DFT results

r2SCAN+rVV10 predicts that Eu8Cl15F (Pm, No. 6) has a ΔE_f of -2.9 eV per atom.